Formula, Case, Functional, Remark, Energy of the crystal that it was cut from relative to the bulk monoclinic (P21/c) phase [meV per cation]
free-standing (010) slab of polar orthorhombic (Pca21) HfO2 with 3 cation layers, "without surface passivation, polar axis along [001]", r2SCAN+rVV10, not checked against measurements, 44.8
a free-standing (110) film of 6 cation layers cut from tetragonal (P42/nmc) Hf0.5Zr0.5O2, "indexed on a 3.6 × 3.6 × 5.2 Å cell, Hf and Zr in alternate planes, with 1 × (O replaced by 2 F) on each face per 26 Å² cell", HSE06 on r2SCAN+rVV10 geometries, not checked against measurements, 124.8
free-standing (111) slab of polar orthorhombic (Pca21) ZrO2 with 2 cation layers, "c is the polar axis, no adsorbates, in-plane lattice allowed to relax, areas and surface polarity labels refer to the as-cut slab", PBEsol on r2SCAN+rVV10 geometries, not checked against measurements, 52.3